Computed values

α-quartz SiO2, chromium substitutional on silicon, charge -1, spin 3/2, about C2 symmetry, nucleus: O with 1 Si at 1.58 Å and 1 Cr at 1.83 Å, 1.83 Å from the atom with the most spin, mean of 2 alike by PBEsol on HSE06 geometries → isotropic ¹⁷O hyperfine coupling a 0.70 MHz, axial ¹⁷O hyperfine coupling b (A∥ = a + 2b) 2.10 MHz, quadrupole coupling eQVzz/h of ¹⁷O -3.82 MHz, net spin on the atom (in its Voronoi cell) 0.056 electrons